{"compound": "cleavage of COH* into OH* and C* on Al/Cu-terminated θ-CuAl₂(101)", "method": "rev-vdW-DF2", "r(C···O) of the scissile bond in the transition structure [Å]": 1.91, "TS imaginary mode frequency with a frozen slab (absolute value) [cm-1]": 339, "total net Bader charge of the adsorbed species in the TS geometry [e]": -2.51, "ZPE correction to the forward barrier [eV]": -0.04}
{"compound": "dissociation step *CH₃OH → *CH₃ + *OH on Cl/Mo(110) with 5.3 Cl atoms per nm² already on the surface", "system": "1.12 nm² cell", "method": "rev-vdW-DF2", "remark": "a structure isn't fully relaxed; a lower path, on which other bonds change too, may exist", "r(C···O) of the scissile bond in the transition structure [Å]": 2.19, "TS imaginary mode frequency with a frozen slab (absolute value) [cm-1]": 367, "total net Bader charge of the adsorbed species in the TS geometry [e]": -0.43, "ZPE correction to the forward barrier [eV]": -0.17}
{"compound": "CCCHCHO* dissociation to CHCHCC* + O* at the (100) surface of rhodium", "method": "rev-vdW-DF2", "r(C···O) of the scissile bond in the transition structure [Å]": 2.28, "TS imaginary mode frequency with a frozen slab (absolute value) [cm-1]": 225, "total net Bader charge of the adsorbed species in the TS geometry [e]": -1.09, "ZPE correction to the forward barrier [eV]": -0.06}
{"compound": "HCHO* → CH₂* + O* on Ru(0001) with 1.3 hfac ligands per nm² preadsorbed", "system": "1.59 nm² cell, hfac: hexafluoroacetylacetonate", "method": "rev-vdW-DF2", "r(C···O) of the scissile bond in the transition structure [Å]": 1.82, "TS imaginary mode frequency with a frozen slab (absolute value) [cm-1]": 595, "total net Bader charge of the adsorbed species in the TS geometry [e]": -0.81, "ZPE correction to the forward barrier [eV]": -0.11}